Task: estimate the vdW-DF2 result for a (101)-oriented surface of Li4SSe (#123) (slab thickness = 16.7 Å) (remark: doubtful: it includes the strain energy of another functional's geometry).
Answer: surface energy 0.4 J/m2

Q: What does HSE06 give for a (11-20)-oriented surface of CoNi2Cu (#166) (slab thickness = 7.4 Å) (remark: doubtful: it includes the strain energy of another functional's geometry)?
A: The surface energy is 1.4 J/m2.

Q: What does HSE06 give for a (100)-oriented surface of KGeNO (#29) (slab thickness = 11.5 Å)?
A: The surface energy is 0.9 J/m2.

Q: What does mBEEF give for a (110)-oriented surface of MgZrPdCu (#216) (slab thickness = 6.8 Å) (remark: doubtful: it includes the strain energy of another functional's geometry)?
A: The surface energy is 1.4 J/m2.

Q: What does HSE06 give for a (001)-oriented surface of MnPt3Cu (#63) (slab thickness = 7.7 Å) (remark: not the ground state; doubtful: it includes the strain energy of another functional's geometry)?
A: The surface energy is 1.8 J/m2.

Q: What does PET-OMat-S (machine-learned potential) give for the (010) surface of SrGa2Al (Pnma) (10.4 Å film)?
A: The surface energy is 0.7 J/m2.

Task: estimate the optB86b-vdW result for a (110)-oriented surface of Zr4NS (#109) (slab thickness = 8.4 Å) (remark: doubtful: it includes the strain energy of another functional's geometry).
Answer: surface energy 2.0 J/m2

Q: What does PET-OMat-S (machine-learned potential) give for the (101) surface of Ti2Cr (I4/mmm) (14.5 Å film)?
A: The surface energy is 2.3 J/m2.

Task: estimate the HSE06 result for the (001) surface of Pd3PtGe2 (C2/c) (7.6 Å film) (remark: doubtful: it includes the strain energy of another functional's geometry).
Answer: surface energy 1.3 J/m2

Task: estimate the TM result for a (100)-oriented surface of IrAsTe (#31) (slab thickness = 5.9 Å) (remark: doubtful: it includes the strain energy of another functional's geometry).
Answer: surface energy 1.5 J/m2

Q: What does PBEsol give for a (010)-oriented surface of PbSnS2 (#12) (slab thickness = 4.1 Å)?
A: The surface energy is 0.2 J/m2.

Task: estimate the BEEF-vdW result for the (110) surface of YZr4Ru5 (P4/mmm) (4.6 Å film) (remark: doubtful: it includes the strain energy of another functional's geometry).
Answer: surface energy 1.9 J/m2